Computed values

clean β-Si₃N₄(0001) slab, C atom (bonded to 3 H and Si; one of 3 alike) of intact adsorbed SiMe3(NMe2), coverage 0.67 × 10¹⁴ cm⁻² | PBEsol ΔSCF on r2SCAN+rVV10 geometries (remark: not checked against measurements; the surface is metastable, as it has a lower form; at best metastable, as a reacted form is lower) | XPS chemical shift of C 1s with respect to C bonded to 3 H and one Si in gaseous (dimethylamino)trimethylsilane 0.46 eV
α-cristobalite SiO₂(101) surface with 4.9 single silanol groups per nm², C atom (in a molecule with no bond to the surface; bonded to 3 H and Si; one of 3 alike) of intact adsorbed trimethyl(pyrrolidino)silane, coverage 0.61 × 10¹⁴ cm⁻² | r2SCAN ΔSCF on r2SCAN+rVV10 geometries (remark: not checked against measurements) | core-level C 1s binding-energy shift (relative to C bonded to 3 H and Si in gaseous SiMe3(NC4H8)) 0.01 eV | initial-state part of the C 1s shift (relative to C bonded to 3 H and Si in gaseous SiMe3(NC4H8)) 0.66 eV | final-state (screening) part of the C 1s shift (relative to C bonded to 3 H and Si in gaseous SiMe3(NC4H8)) -0.65 eV
Ru(0001), with a quarter layer of O in hcp hollows (2×2), C atom (in C7H9; bonded to 3 H and C) of the adsorbed product of the step Ru(EtCp)2 → Ru(EtCp)* + EtCp*, coverage 0.99 per nm² | RPBE ΔSCF on r2SCAN+rVV10 geometries (remark: not checked against measurements; the product may have lower forms; the hole is probably overscreened in this small cell) | core-level C 1s binding-energy shift (relative to C bonded to 3 H and C in gaseous Ru(EtCp)2, after adding the adsorbate-free surface's work function) 0.13 eV
non-crystalline Al₂O₃ carrying 7.2 OH per nm² of surface, C atom (bonded to 3 H and O) of intact adsorbed SiMe3(OMe), coverage 0.90 × 10¹⁴ cm⁻² | r2SCAN ΔSCF on r2SCAN+rVV10 geometries (remark: not checked against measurements; one small patch, and a learned potential made the glass; the surface is metastable, as it has a lower form) | core-level C 1s binding-energy shift (relative to C bonded to 3 H and O in gaseous SiMe3(OMe)) 0.03 eV | initial-state part of the C 1s shift (relative to C bonded to 3 H and O in gaseous SiMe3(OMe)) 1.07 eV | final-state (screening) part of the C 1s shift (relative to C bonded to 3 H and O in gaseous SiMe3(OMe)) -1.04 eV
non-crystalline HfO₂ carrying 6.7 OH per nm² of surface, C atom (in C5HF6O2; bonded to O and 2 C; one of 2 alike) of reacted hexafluoroacetylacetone (enol) (split into C5HF6O2 (on Hf) and H (on O)), coverage 0.84 × 10¹⁴ cm⁻² | HSE06 ΔSCF on r2SCAN+rVV10 geometries (remark: not checked against measurements; one small patch, and a learned potential made the glass; other products may be lower; less sure, as electrons probably drifted into a level that the hole pulls down) | ΔE_B(C 1s) vs. C bonded to O and 2 C in Hhfac(g) (heavy-neighbor distances 1.23, 1.43 and 1.54 Å) -2.47 eV
O-covered Mo(110) (0.50 ML, threefold sites, 2×1), C atom (bonded to 2 H, C and Ga; one of 3 alike) of intact adsorbed GaEt3, coverage 0.89 × 10¹⁴ cm⁻² | RPBE ΔSCF on r2SCAN+rVV10 geometries (remark: not checked against measurements; at best metastable, as a reacted form is lower) | core-level C 1s binding-energy shift (relative to C bonded to 2 H, C and Ga in gaseous GaEt3, after adding the adsorbate-free surface's work function) -1.45 eV
Si(100)-(2×1), with one H on each dimer atom, C atom (in C4H10AlO; bonded to H, O and 2 C) of the adsorbed product of the step Si-H* + AlMe2(OiPr) → Si-AlMe(OiPr)* + CH4, coverage 0.85 per nm² | HSE06 ΔSCF on r2SCAN+rVV10 geometries (remark: not checked against measurements; the product may have lower forms) | C 1s BE shift from gas-phase DMAI (reference atom: C bonded to H, O and 2 C) -1.05 eV
bare Ir(111), C atom (bonded to H and 2 C, and to Ir of the surface; C-C 1.49 to 1.51 Å, C-surface Ir 2.08 Å; one of 2 alike) of intact adsorbed CoCp2, coverage 0.98 per nm² | r2SCAN ΔSCF on r2SCAN+rVV10 geometries (remark: not checked against measurements; partly dissociated, with a bond stretched by over 18%) | XPS chemical shift of C 1s vs. C bonded to 4 H in CH₄(g) (adsorbate-free surface work function added) -1.62 eV | carbon 1s chemical shift (initial-state part, relative to carbon bonded to 4 H in CH₄ vapour, after adding the work function of the surface without adsorbates) 2.53 eV | screening contribution to the C 1s binding energy shift with respect to C bound to 4 H in gaseous CH₄, with the work function of the adsorbate-free surface added -4.15 eV
SiO₂/4H-SiC (polar faces), C atom (bonded to 4 Si at 1.86 to 1.91 Å; 2.2 Å from the defect's centre; 3.8 Å into the 4H-SiC from the interface at the Si face (0001) of 4H-SiC) at interstitial H (charge -1; 2.5 Å into the 4H-SiC from the interface at the Si face (0001) of 4H-SiC) in a stack | HSE06 ΔSCF (remark: atoms' shifts narrowly missed their lab check; one small model of the interface) | C 1s chemical shift relative to the same atom in the absence of the defect -0.75 eV
clean W(110), C atom (bonded to O and Ru, and to 3 W of the surface; one of 3 alike) of intact adsorbed tricarbonyl(2,3-dimethylbutadiene)ruthenium, coverage 0.88 × 10¹⁴ cm⁻² | RPBE ΔSCF on r2SCAN+rVV10 geometries (remark: not checked against measurements; at best metastable, as a reacted form is lower) | C 1s XPS chemical shift vs. C bonded to O and Ru in the free Ru(dmbd)(CO)₃ molecule, corrected by adding the bare surface's work function -3.21 eV
bare a-InGaZnO₄ surface, C atom (in C6H15InN; bonded to 3 H and N; one of 2 alike) of reacted (3-dimethylaminopropyl)dimethylindium (split into C6H15InN (on O) and CH3 (on In)), coverage 0.86 × 10¹⁴ cm⁻² | PBEsol ΔSCF on r2SCAN+rVV10 geometries (remark: not checked against measurements; one small patch, and a learned potential made the glass; other products may be lower) | core-level C 1s binding-energy shift (relative to C bonded to 3 H and N in gaseous InMe2(dmp)) -0.06 eV
bare Ge(100) slab with p(2×2) dimer buckling, C atom (bonded to H, O and 2 C) of intact adsorbed iPrOH, coverage 0.78 × 10¹⁴ cm⁻² | r2SCAN ΔSCF on r2SCAN+rVV10 geometries (remark: not checked against measurements; less sure, as electrons probably drifted into a level that the hole pulls down) | core-level C 1s binding-energy shift (relative to C bonded to H, O and 2 C in gaseous iPrOH) -0.55 eV | final-state (screening) part of the C 1s shift (relative to C bonded to H, O and 2 C in gaseous iPrOH) -2.03 eV